Relaxed structures from a DFT study of interstitial Li at the Ga core of the 90° Shockley partial in GaAs (F-43m)

They can include metastable forms and reference structures, such as a clean host or a free molecule. Learned potentials proposed many of the starting structures, and made any amorphous part.

The defect in the dipole's cell (As288Ga288Li, charge +2, net moment 1 μB), relaxed in r2SCAN:
577
Lattice="19.6274 -19.6999 0.0151 21.968 19.6999 -0.0305 0 0 16.0337" pbc="T T T"
As 20.424 -16.824 0.013
Ga 22.707 -15.986 0.009
As 15.679 -13.533 0.012
As 22.617 -13.533 0.009
Ga 17.998 -12.71 0.012
As 10.98 -10.257 0.023
As 17.968 -10.25 0.007
Ga 20.287 -9.433 0.005
As 20.324 -6.974 0.002
As 27.2 -6.986 -0.002
Ga 22.641 -6.15 -0.001
Ga 29.505 -6.199 0.017
Ga 8.595 -6.13 0.02
As 8.504 -3.666 0.021
As 22.763 -3.69 -0.005
As 29.562 -3.743 0.011
Ga 3.808 -2.87 0.017
Ga 18.198 -2.87 -0.004
As 18.547 -0.426 -0.007
Ga 1.099 0.419 0.027
Ga 7.854 0.409 0.032
As 35.445 2.824 0.005
As 21.147 2.874 -0.008
Ga 23.479 3.711 -0.01
Ga 37.756 3.71 -0.01
Ga 16.67 3.771 -0.006
As 30.601 6.103 0.031
As 16.719 6.198 0.002
As 23.585 6.165 -0.005
Ga 19.015 7 -0.005
Ga 25.915 6.976 0.001
Ga 32.938 6.953 0
As 12.133 9.414 -0.014
As 19.027 9.443 0.001
As 25.948 9.437 -0.002
Ga 14.43 10.208 0.024
Ga 21.325 10.268 -0.007
Ga 28.274 10.255 0.011
As 21.282 12.721 -0.01
As 28.247 12.722 -0.004
Ga 16.689 13.464 -0.01
Ga 23.585 13.542 -0.012
As 23.473 15.998 -0.02
Ga 18.851 16.798 -0.019
As 3.446 -0.418 0.086
Ga 30.587 3.617 0.084
As 14.405 12.645 0.067
Ga 31.873 -3.017 0.215
Ga 14.051 0.633 0.213
As 32.431 -0.628 0.725
Ga 11.82 0.613 1.164
As 34.725 -0.619 1.742
Ga 12.179 -6.067 1.945
As 12.245 -3.578 1.855
As 28.789 -0.475 1.945
Ga 24.333 0.429 1.928
As 10.972 2.923 1.879
Ga 8.693 7.022 1.94
As 16.981 -16.817 2.015
Ga 19.282 -15.982 2.019
As 19.167 -13.531 2.015
As 26.04 -13.5 1.992
Ga 14.47 -12.749 2.017
Ga 21.469 -12.709 2.012
As 14.467 -10.266 2.01
As 21.437 -10.256 2.007
As 28.303 -10.252 1.987
Ga 30.613 -9.504 1.998
Ga 9.817 -9.399 2.031
Ga 16.801 -9.438 2.014
Ga 23.737 -9.428 2.006
As 30.605 -7.079 2.006
As 16.843 -6.969 2.016
As 23.767 -6.978 2.003
As 9.83 -6.904 2.017
Ga 19.179 -6.155 2.009
Ga 26.072 -6.171 1.999
As 5.023 -3.671 2.03
As 19.31 -3.694 2.011
As 26.165 -3.715 1.995
Ga 35.106 -3.038 2.008
Ga 21.648 -2.858 1.998
Ga 28.47 -2.932 2.011
Ga 14.689 -2.824 1.972
As 21.979 -0.41 1.978
Ga 17.53 0.419 2.025
Ga 39.274 0.431 1.977
As 4.223 2.886 2.003
As 17.727 2.874 1.999
As 24.639 2.875 1.985
Ga 34.155 3.571 2.009
Ga 20.033 3.706 2
Ga 27.012 3.67 1.996
Ga 6.471 3.764 1.962
Ga 13.23 3.82 1.968
As 27.089 6.139 1.999
As 34.1 6.071 1.996
As 13.266 6.235 1.996
As 20.133 6.159 2
Ga 29.437 6.94 2.041
Ga 15.575 6.987 2.005
Ga 22.442 6.991 2
As 15.58 9.42 2.023
As 22.475 9.448 2
As 29.463 9.428 2.015
Ga 17.872 10.241 2.006
Ga 24.79 10.271 2.001
As 17.833 12.687 2.006
As 24.762 12.733 1.996
Ga 20.118 13.524 1.996
Ga 27.08 13.563 2.003
As 20.007 15.977 1.985
Ga 22.286 16.816 1.984
As 21.966 19.273 1.995
Ga 32.891 -6.303 2.114
Ga 7.342 -2.812 2.067
As 15.242 -0.412 2.057
Ga 4.616 0.448 2.073
As 31.708 2.771 2.137
As 32.855 -3.873 2.239
As 7.015 -0.346 2.229
Li 9.544 0.674 2.364
Ga 31.033 0.396 2.453
As 11.755 -0.368 3.595
Ga 11.185 -2.77 3.911
As 38.076 -0.431 3.917
Ga 27.646 0.406 3.901
Ga 35.691 0.414 3.88
Ga 9.848 3.827 3.929
As 9.841 6.247 3.936
As 20.436 -16.823 4.024
Ga 22.719 -15.983 4.03
As 15.675 -13.544 4.017
As 22.613 -13.537 4.018
Ga 17.996 -12.718 4.017
Ga 24.901 -12.713 4.01
As 10.982 -10.266 4.027
As 17.97 -10.26 4.013
As 24.862 -10.27 4.008
Ga 27.157 -9.473 3.996
Ga 13.305 -9.398 4.006
Ga 20.288 -9.44 4.011
As 20.327 -6.983 4.008
As 27.157 -7.042 4.003
As 13.327 -6.907 3.982
Ga 29.467 -6.333 4.009
Ga 22.64 -6.153 4.005
Ga 15.683 -6.12 4.016
Ga 8.672 -6.021 4.028
As 29.459 -3.919 3.999
As 36.238 -3.769 4.031
As 15.784 -3.651 4.022
As 22.76 -3.698 4
As 8.701 -3.504 4.031
Ga 3.787 -2.881 4.024
Ga 18.169 -2.855 4.012
Ga 25.076 -2.874 3.996
As 3.461 -0.422 4.04
As 25.347 -0.422 3.971
Ga 1.131 0.425 4.007
Ga 14.06 0.423 4.01
Ga 20.889 0.425 4.017
As 28.149 2.828 4.023
As 14.294 2.881 3.955
As 21.158 2.875 4.001
As 35.415 2.856 3.997
As 7.559 3.013 4.002
Ga 16.596 3.697 3.992
Ga 23.492 3.707 3.994
Ga 37.752 3.699 3.98
As 16.684 6.146 4.007
As 23.598 6.167 3.999
Ga 32.94 6.939 4.009
Ga 12.136 7.025 3.996
Ga 18.987 6.968 4.001
Ga 25.929 6.987 4.001
As 12.128 9.447 4.006
As 19.013 9.417 4.005
As 25.97 9.457 4.001
Ga 14.439 10.196 4.035
Ga 21.312 10.253 4.004
Ga 28.301 10.294 4.011
As 21.274 12.708 4
As 28.306 12.781 4.001
Ga 16.689 13.481 4.018
Ga 23.575 13.532 3.998
As 23.459 15.988 3.99
Ga 18.852 16.817 3.981
As 18.54 -0.412 4.064
Ga 30.571 3.609 4.133
As 30.596 6.096 4.073
As 14.423 12.623 4.077
Ga 31.669 -3.045 4.242
Ga 7.964 0.626 4.423
As 31.153 -0.64 4.77
Ga 10.313 0.62 5.308
As 28.85 -0.624 5.76
As 34.777 -0.482 5.927
Ga 39.248 0.42 5.931
As 10.932 2.934 5.899
Ga 13.217 3.736 5.948
As 16.958 -16.825 6.019
Ga 19.267 -15.994 6.025
As 19.157 -13.54 6.024
As 26.04 -13.488 6.031
Ga 14.507 -12.706 6.02
Ga 21.462 -12.718 6.024
As 21.429 -10.265 6.019
As 28.308 -10.254 6
As 14.484 -10.238 6.007
Ga 30.61 -9.48 6.028
Ga 9.817 -9.404 6.031
Ga 16.815 -9.428 6.015
Ga 23.729 -9.441 6.011
As 30.604 -7.053 6.036
As 16.854 -6.967 6.008
As 23.754 -6.993 6.011
As 9.829 -6.909 6.029
Ga 19.188 -6.155 6.011
Ga 26.059 -6.202 6.009
Ga 12.175 -6.072 6.004
As 26.127 -3.757 6.008
As 5.002 -3.704 6.02
As 19.317 -3.699 6.006
As 12.232 -3.579 5.999
Ga 28.426 -3.028 5.984
Ga 21.655 -2.864 6.007
Ga 35.079 -2.946 6.018
Ga 7.316 -2.848 6.021
Ga 14.641 -2.811 6.047
As 21.987 -0.417 6.016
Ga 17.349 0.426 6.049
Ga 24.309 0.44 5.996
As 4.23 2.889 6.022
As 17.694 2.867 6.003
As 24.621 2.884 6.006
Ga 20.02 3.694 6.001
Ga 26.979 3.699 6
Ga 34.234 3.688 6.038
Ga 6.484 3.781 6.035
As 20.123 6.15 6.005
As 34.154 6.15 6.012
As 13.254 6.175 5.986
As 27.078 6.159 6.013
Ga 8.704 7.012 5.964
Ga 15.557 6.965 6.011
Ga 22.438 6.979 6.002
Ga 29.421 6.969 6.049
As 15.574 9.403 6.036
As 22.47 9.436 6.005
As 29.457 9.447 6.023
Ga 17.87 10.222 6.009
Ga 24.786 10.256 6.005
As 17.84 12.666 6.009
As 24.753 12.715 6
Ga 20.118 13.528 6.002
Ga 27.068 13.539 6
As 20.007 15.986 5.99
Ga 22.288 16.825 5.993
As 21.976 19.284 5.971
Ga 32.9 -6.291 6.091
As 14.937 -0.354 6.146
Ga 4.462 0.434 6.086
As 32.867 -3.858 6.172
As 6.749 -0.433 6.198
As 31.908 2.822 6.151
Ga 32.551 0.44 6.459
As 10.291 -0.388 7.644
Ga 10.844 -2.808 7.922
As 25.509 -0.422 7.935
Ga 27.903 0.417 7.895
Ga 35.93 0.389 7.882
Ga 9.866 3.793 7.92
As 20.429 -16.823 8.031
Ga 22.714 -15.987 8.037
As 15.678 -13.533 8.029
As 22.618 -13.533 8.028
Ga 17.998 -12.71 8.03
Ga 24.896 -12.669 8.024
As 10.98 -10.257 8.039
As 17.968 -10.25 8.025
As 24.876 -10.23 8.018
Ga 13.313 -9.425 8.015
Ga 20.287 -9.434 8.023
Ga 27.18 -9.433 8.005
As 20.325 -6.976 8.02
As 27.201 -6.988 8.014
As 13.353 -6.949 7.991
Ga 15.702 -6.151 8.015
Ga 22.642 -6.152 8.017
Ga 29.505 -6.2 8.033
Ga 8.603 -6.126 8.036
As 36.229 -3.795 8.005
As 8.519 -3.659 8.041
As 15.828 -3.69 8.008
As 22.765 -3.693 8.014
As 29.563 -3.744 8.027
Ga 3.809 -2.869 8.037
Ga 18.19 -2.874 8.013
Ga 25.086 -2.863 8.007
As 18.522 -0.427 8.007
As 38.227 -0.438 7.967
Ga 1.097 0.42 8.045
Ga 20.853 0.426 7.996
As 35.444 2.824 8.021
As 7.628 2.9 8.012
As 21.141 2.872 8.008
As 28.186 2.856 7.981
As 14.318 3.016 8.002
Ga 16.637 3.744 8.006
Ga 23.477 3.711 8.007
Ga 37.754 3.71 8.007
As 30.602 6.103 8.047
As 9.842 6.218 7.962
As 16.7 6.179 8.017
As 23.583 6.165 8.012
Ga 12.139 6.991 7.991
Ga 19.001 6.988 8.011
Ga 25.915 6.977 8.018
Ga 32.938 6.952 8.017
As 12.134 9.416 8.002
As 19.02 9.434 8.017
As 25.949 9.438 8.015
Ga 14.432 10.208 8.041
Ga 21.32 10.262 8.009
Ga 28.276 10.258 8.028
As 21.28 12.717 8.007
As 28.252 12.727 8.013
Ga 16.689 13.464 8.006
Ga 23.583 13.54 8.006
As 23.474 15.996 7.997
Ga 18.849 16.798 7.997
As 3.442 -0.417 8.11
Ga 7.959 0.443 8.128
Ga 30.588 3.617 8.101
As 14.405 12.645 8.084
Ga 31.874 -3.017 8.232
Ga 13.962 0.626 8.208
As 32.431 -0.628 8.742
Ga 11.553 0.636 9.465
As 34.724 -0.619 9.758
As 12.234 -3.592 9.882
Ga 24.331 0.428 9.943
As 10.956 2.968 9.926
As 16.98 -16.817 10.03
Ga 19.282 -15.982 10.036
As 19.167 -13.531 10.031
As 26.042 -13.496 10.01
Ga 14.47 -12.748 10.034
Ga 21.469 -12.71 10.03
As 14.465 -10.265 10.027
As 21.437 -10.257 10.024
As 28.305 -10.253 10.004
Ga 30.615 -9.504 10.017
Ga 9.815 -9.403 10.048
Ga 16.8 -9.438 10.031
Ga 23.737 -9.429 10.024
As 30.606 -7.079 10.023
As 16.841 -6.969 10.032
As 23.769 -6.979 10.021
As 9.826 -6.909 10.037
Ga 19.178 -6.157 10.025
Ga 26.074 -6.173 10.016
Ga 12.175 -6.079 9.965
As 5.028 -3.67 10.046
As 19.307 -3.695 10.027
As 26.167 -3.717 10.012
Ga 35.106 -3.038 10.025
Ga 21.646 -2.86 10.014
Ga 28.471 -2.933 10.028
Ga 14.664 -2.845 9.99
As 28.792 -0.476 9.963
As 21.973 -0.412 9.991
Ga 17.473 0.429 10.018
Ga 39.269 0.432 9.991
As 4.236 2.876 10.022
As 17.707 2.876 10.014
As 24.638 2.874 10
Ga 34.154 3.571 10.026
Ga 20.023 3.704 10.012
Ga 27.012 3.67 10.012
Ga 6.481 3.769 9.993
Ga 13.212 3.834 10.007
As 27.088 6.138 10.016
As 34.1 6.071 10.013
As 13.268 6.246 10.018
As 20.126 6.156 10.015
Ga 8.697 7.02 9.963
Ga 15.577 6.988 10.025
Ga 22.438 6.989 10.016
As 15.581 9.421 10.04
As 22.472 9.446 10.016
As 29.461 9.427 10.032
Ga 17.873 10.241 10.023
Ga 24.788 10.27 10.017
As 17.832 12.687 10.022
As 24.763 12.732 10.013
Ga 20.117 13.522 10.013
Ga 27.08 13.566 10.02
As 20.005 15.975 10.001
Ga 22.284 16.815 9.999
As 21.956 19.271 10.008
Ga 32.891 -6.302 10.131
Ga 7.348 -2.798 10.084
As 15.149 -0.415 10.07
Ga 4.65 0.432 10.087
Ga 29.436 6.939 10.058
As 7.048 -0.34 10.236
As 31.708 2.77 10.154
As 32.855 -3.873 10.256
Ga 31.035 0.396 10.471
As 11.776 -0.389 11.726
Ga 11.172 -2.79 11.94
As 38.076 -0.431 11.934
Ga 27.646 0.405 11.916
Ga 35.691 0.414 11.897
As 20.436 -16.823 12.037
Ga 22.722 -15.988 12.041
As 15.674 -13.544 12.033
As 22.614 -13.54 12.033
Ga 17.995 -12.718 12.033
Ga 24.9 -12.713 12.028
As 10.981 -10.267 12.045
As 17.97 -10.26 12.03
As 24.863 -10.27 12.025
Ga 27.157 -9.474 12.014
Ga 13.304 -9.398 12.025
Ga 20.287 -9.44 12.028
As 20.327 -6.983 12.024
As 27.158 -7.043 12.02
As 13.324 -6.907 12.005
Ga 29.467 -6.334 12.027
Ga 22.64 -6.153 12.022
Ga 15.681 -6.121 12.032
Ga 8.669 -6.021 12.048
As 29.46 -3.919 12.016
As 36.238 -3.769 12.048
As 15.778 -3.65 12.038
As 22.76 -3.698 12.016
Ga 3.784 -2.879 12.038
Ga 18.162 -2.856 12.025
Ga 25.076 -2.875 12.011
As 3.448 -0.422 12.038
As 25.346 -0.422 11.984
Ga 1.125 0.424 12.014
Ga 20.868 0.425 12.017
As 28.149 2.828 12.039
As 14.293 2.884 11.981
As 21.153 2.874 12.011
As 35.415 2.856 12.013
As 7.567 3.003 12.018
Ga 16.593 3.698 12.02
Ga 23.489 3.705 12.006
Ga 37.751 3.698 11.996
Ga 9.841 3.826 11.971
As 16.684 6.146 12.027
As 9.843 6.248 11.961
As 23.595 6.165 12.014
Ga 32.94 6.938 12.026
Ga 12.135 7.027 12.021
Ga 18.987 6.967 12.021
Ga 25.927 6.986 12.017
As 12.129 9.449 12.025
As 19.013 9.416 12.022
As 25.969 9.456 12.017
Ga 21.312 10.252 12.021
Ga 28.3 10.293 12.028
As 21.273 12.707 12.016
As 28.304 12.78 12.018
Ga 16.69 13.482 12.034
Ga 23.574 13.531 12.014
As 23.457 15.986 12.005
Ga 18.852 16.817 11.998
As 8.692 -3.508 12.052
As 18.507 -0.409 12.058
Ga 14.062 0.427 12.078
Ga 30.571 3.609 12.149
As 30.596 6.095 12.09
Ga 14.44 10.198 12.053
As 14.423 12.624 12.094
Ga 31.669 -3.045 12.26
Ga 8.057 0.618 12.319
As 31.153 -0.64 12.788
Ga 10.289 0.62 13.361
As 28.849 -0.624 13.776
As 34.779 -0.482 13.945
Ga 39.249 0.42 13.947
As 10.944 2.931 13.931
As 16.957 -16.826 14.035
Ga 19.266 -15.995 14.038
As 19.157 -13.54 14.04
As 26.038 -13.495 14.045
Ga 14.507 -12.706 14.038
Ga 21.462 -12.718 14.038
As 21.428 -10.264 14.035
As 28.306 -10.253 14.019
As 14.485 -10.238 14.025
Ga 30.609 -9.48 14.046
Ga 9.816 -9.404 14.049
Ga 16.815 -9.427 14.031
Ga 23.729 -9.441 14.028
As 16.854 -6.966 14.024
As 23.754 -6.992 14.028
As 9.828 -6.909 14.048
Ga 19.188 -6.153 14.026
Ga 26.059 -6.202 14.025
Ga 12.173 -6.067 14.029
As 26.126 -3.756 14.025
As 4.995 -3.707 14.035
As 19.316 -3.696 14.018
As 12.229 -3.572 14.03
Ga 28.426 -3.028 14.001
Ga 21.653 -2.862 14.02
Ga 35.08 -2.946 14.035
Ga 7.301 -2.835 14.037
As 21.977 -0.415 14.019
Ga 24.302 0.44 14.005
As 4.224 2.882 14.035
As 17.707 2.869 14.023
As 24.619 2.883 14.02
Ga 13.232 3.733 13.988
Ga 20.026 3.695 14.016
Ga 26.977 3.698 14.015
Ga 6.479 3.771 14.037
As 34.154 6.15 14.029
As 13.259 6.174 14.007
As 20.127 6.151 14.023
As 27.077 6.159 14.029
Ga 8.7 7.014 13.982
Ga 15.56 6.968 14.032
Ga 22.44 6.979 14.019
As 22.47 9.436 14.022
As 29.456 9.446 14.04
Ga 17.872 10.224 14.027
Ga 24.785 10.255 14.021
As 17.841 12.668 14.026
As 24.75 12.714 14.017
Ga 20.119 13.53 14.018
Ga 27.065 13.537 14.016
As 20.007 15.987 14.006
Ga 22.288 16.825 14.008
As 21.978 19.285 13.985
As 30.604 -7.052 14.054
Ga 32.9 -6.29 14.108
Ga 14.645 -2.806 14.068
As 6.733 -0.421 14.103
Ga 4.453 0.423 14.079
Ga 17.367 0.425 14.072
Ga 34.235 3.687 14.056
Ga 29.421 6.968 14.066
As 15.576 9.405 14.053
As 32.868 -3.858 14.189
As 14.986 -0.356 14.178
As 31.908 2.822 14.169
Ga 32.552 0.44 14.477
As 10.187 -0.389 15.679
Ga 10.816 -2.794 15.941
As 25.502 -0.42 15.948
Ga 27.898 0.418 15.91
Ga 35.932 0.389 15.9
Ga 9.861 3.787 15.936
Ga 24.896 -12.673 16.036
As 24.875 -10.232 16.034
Ga 13.313 -9.425 16.033
Ga 27.178 -9.431 16.021
As 13.356 -6.949 16.009
Ga 15.705 -6.15 16.032
As 36.229 -3.795 16.022
As 15.837 -3.691 16.025
Ga 25.084 -2.862 16.023
As 38.23 -0.437 15.986
Ga 20.867 0.426 16.012
As 7.618 2.891 16.019
As 28.184 2.857 15.997
As 14.383 3.025 16.016
As 9.837 6.213 15.978
Ga 12.135 6.987 16.006
